We ran r²SCAN with HSE06 band edges on Ge vacancy in Ca3Ge2As4 (space group P21/c) (site 4e at 0.21 0.63 0.03) (remark: further charges may be stable) and found that its number of unpaired electrons in the +2 charge state is 0.00, its number of unpaired electrons in the 0 charge state is 0.00, its number of unpaired electrons in the -3 charge state is 1 and its number of unpaired electrons in the -4 charge state is 0.00.

We ran r²SCAN with HSE06 band edges on V_O in cubic HfW2O8 (site at 0.48 0.48 0.48, multiplicity 4, Wyckoff letter a) (remark: further charges may be stable) and found that its number of unpaired electrons in the +2 charge state is 0.00, its number of unpaired electrons in the +1 charge state is 1 and its number of unpaired electrons in the 0 charge state is 0.00.